First-principles data

- Ni$_{8}$RuRh$_{2}$ (space group No. 12): r²SCAN mean Ni Bader volume 10.6 Å³, mean Ru Bader volume 14.0 Å³, mean Rh Bader volume 14.5 Å³
- RbHgF4 (space group C2/c): r²SCAN shifted to the HSE06 gap calculated offset of the absorption onset above the band gap 0.01 eV, E$_{onset}$ (direct absorption, α = 10/μm) 2.35 eV, α at 589 nm (direct transitions only) 0.00 per μm, theoretical maximum power conversion efficiency of a 0.5 μm thick solar cell from direct absorption 4.9 %
- KSr2SbCl8 (space group P2/m): r²SCAN E$_{g}$ (r2SCAN, no SOC) 3.36 eV
- Ti3Mn2RuSi3 (space group Amm2): r²SCAN atomic volume 13.2 Å³/atom
- PbHgTeO$_{6}$ (space group No. 163): r²SCAN mean Pb Bader volume 14.1 Å³, mean Hg Bader volume 18.7 Å³, mean Te Bader volume 8.7 Å³, mean O Bader volume 13.8 Å³
- calcite-type YbBO$_{3}$: r²SCAN convex hull distance ΔE$_{hull}$ 35 meV atom⁻¹, energy of cohesion 6.46 eV atom⁻¹, crystallographic density D$_{x}$ 6.75 g/cc, energy of formation including the spin-orbit interaction -3.140 eV atom⁻¹
- Ti2IrAu (space group P4/mmm): r²SCAN worst-axis ρ$_{0λ}$ 24.1 ×10⁻¹⁶ Ω m²
- Ba$_{3}$Ni$_{2}$Sn$_{7}$ (space group No. 65): r²SCAN imaginary part of the interband dielectric function at 0.5 eV 53, imaginary part of the interband dielectric function at 0.75 eV 41, imaginary part of the interband dielectric function at 1 eV 35, imaginary part of the interband dielectric function at 1.25 eV 24, imaginary part of the interband dielectric function at 1.5 eV 20, imaginary part of the interband dielectric function at 2 eV 15